Calculated properties

gaseous SO2Br2, name: dibromodioxosulfur; binary-encounter-Bethe (BEB) theory on G0W0 levels//ωB97X-D3(BJ) (remark: not checked against measurements); total electron-impact ionization cross section at 100 eV: 12.9 Å²; total electron-impact ionization cross section at 200 eV: 10.3 Å²; total electron-impact ionization cross section at 500 eV: 6.09 Å²; total electron-impact ionization cross section at 1000 eV: 3.70 Å²
gaseous CdCl2, name: cadmium dichloride; binary-encounter-Bethe (BEB) theory on G0W0 levels//ωB97X-D3(BJ) (remark: not checked against measurements); total electron-impact ionization cross section at 100 eV: 10.8 Å²; total electron-impact ionization cross section at 200 eV: 8.68 Å²; total electron-impact ionization cross section at 500 eV: 5.20 Å²; total electron-impact ionization cross section at 1000 eV: 3.19 Å²
gaseous SiMe3Et, name: ethyltrimethylsilane; binary-encounter-Bethe (BEB) theory on G0W0 levels//ωB97X-D3(BJ) (remark: not checked against measurements); total electron-impact ionization cross section at 100 eV: 18.6 Å²; total electron-impact ionization cross section at 200 eV: 14.4 Å²; total electron-impact ionization cross section at 500 eV: 8.25 Å²; total electron-impact ionization cross section at 1000 eV: 4.95 Å²
gaseous ZrCl3(OMe), name: trichloro(methoxo)zirconium; binary-encounter-Bethe (BEB) theory on G0W0 levels//ωB97X-D3(BJ) (remark: not checked against measurements); total electron-impact ionization cross section at 100 eV: 18.3 Å²; total electron-impact ionization cross section at 200 eV: 14.4 Å²; total electron-impact ionization cross section at 500 eV: 8.43 Å²; total electron-impact ionization cross section at 1000 eV: 5.09 Å²
gaseous ReO2Cl3, name: trichlorodioxorhenium; binary-encounter-Bethe (BEB) theory on G0W0 levels//ωB97X-D3(BJ) (remark: not checked against measurements); total electron-impact ionization cross section at 100 eV: 16.7 Å²; total electron-impact ionization cross section at 200 eV: 13.5 Å²; total electron-impact ionization cross section at 500 eV: 8.02 Å²; total electron-impact ionization cross section at 1000 eV: 4.89 Å²
gaseous GeCl2(CO), name: carbonyldichlorogermanium; binary-encounter-Bethe (BEB) theory on G0W0 levels//ωB97X-D3(BJ) (remark: not checked against measurements); total electron-impact ionization cross section at 100 eV: 12.8 Å²; total electron-impact ionization cross section at 200 eV: 9.92 Å²; total electron-impact ionization cross section at 500 eV: 5.71 Å²; total electron-impact ionization cross section at 1000 eV: 3.43 Å²
gaseous CF3CF=CH2, name: 2,3,3,3-tetrafluoropropene; binary-encounter-Bethe (BEB) theory on G0W0 levels//ωB97X-D3(BJ) (remark: not checked against measurements); total electron-impact ionization cross section at 100 eV: 10.0 Å²; total electron-impact ionization cross section at 200 eV: 9.04 Å²; total electron-impact ionization cross section at 500 eV: 5.88 Å²; total electron-impact ionization cross section at 1000 eV: 3.72 Å²
gaseous HfCl3I, name: trichloroiodohafnium; binary-encounter-Bethe (BEB) theory on G0W0 levels//ωB97X-D3(BJ) (remark: not checked against measurements); total electron-impact ionization cross section at 100 eV: 18.0 Å²; total electron-impact ionization cross section at 200 eV: 13.7 Å²; total electron-impact ionization cross section at 500 eV: 7.74 Å²; total electron-impact ionization cross section at 1000 eV: 4.63 Å²